Compound	Space group	Functional	Result
Li4Tb3TmSe8	R-3m	r2SCAN shifted to the HSE06 gap	refractive index at long wavelengths 2.48; electronic permittivity 6.14; refractive index at 589 nm 2.65; birefringence at long wavelengths 0.111; birefringence at 589 nm 0.153; onset of direct absorption at 1 per μm 3.44 eV
trigonal NiCuSb2	P-3m1	r2SCAN	elastic constant (C11) 164 GPa; elastic constant (C12) 87.8 GPa; elastic constant (C13) 62.8 GPa; elastic constant (C33) 164 GPa; elastic constant (C44) 43.3 GPa; elastic constant (C14) 2.8 GPa
cubic CuGa5O8	F-43m	r2SCAN	interband ε2 (3 eV) 0.04; interband ε2 (5 eV) 1.9
tetragonal Mg2ZnCrN4	I-42m	r2SCAN	mean Bader basin volume (Mg) 5.2 Å³; mean Bader basin volume (Zn) 11.4 Å³; mean Bader basin volume (Cr) 7.6 Å³; mean Bader basin volume (N) 16.1 Å³
Pd4Cu3Sb	Pmma	r2SCAN	states at the Fermi level 0.32 per eV per atom
tetragonal Y2Sc4Ge3O2	I4/mmm	r2SCAN	permittivity at 633 nm (ε1) 7.1; permittivity at 633 nm (ε2) 13
tetragonal Ag2CuPTe4	I-4	r2SCAN+rVV10	nearest neighbours (P–Te) 2.52 Å; nearest neighbours (Cu–Te) 2.53 Å; nearest neighbours (Ag–Te) 2.73 Å
monoclinic Sr2VCl6	P21/c	r2SCAN+U+rVV10	net magnetic moment 0.33 μB/atom
monoclinic NbS2Cl2	C2/m	r2SCAN+rVV10	mean electron effective mass 2.00 m_e
orthorhombic Mg5Ga	Cmmm	r2SCAN	interband ε2 (3 eV) 4.8; interband ε2 (5 eV) 0.86
cubic Li3(NH3)12AsSe4	I-43m	r2SCAN+rVV10	electron density of states mass 8.8 m_e; effective density of conduction states at 300 K 6.5e+20 per cm³; distance to the next conduction band 1.21 eV; hole density of states mass 44 m_e; effective density of valence states at 300 K 7.4e+21 per cm³; distance to the next valence band 0.00 eV
tetragonal Fe4RuIr5	P4/mmm	r2SCAN	states at the Fermi level per eV per atom of its element (Fe 3d) 0.41; states at the Fermi level per eV per atom of its element (Ru 4d) 1.00; states at the Fermi level per eV per atom of its element (Ir 5d) 0.56
tetragonal CrFeRh2	I-4m2	r2SCAN	states at the Fermi level per eV per atom of its element (Cr 3d) 0.79; states at the Fermi level per eV per atom of its element (Fe 3d) 0.48; states at the Fermi level per eV per atom of its element (Rh 4d) 0.76
LaPdGa2Si	Imm2	r2SCAN	formation energy -0.78 eV/atom
trigonal Rb2LiNiCl6	P-3m1	r2SCAN+U+rVV10	mean Bader basin volume (Rb) 26.6 Å³; mean Bader basin volume (Li) 3.3 Å³; mean Bader basin volume (Ni) 9.3 Å³; mean Bader basin volume (Cl) 28.5 Å³
monoclinic ZnIn2Te2S2	C2	HSE06	calculated band gap 1.51 eV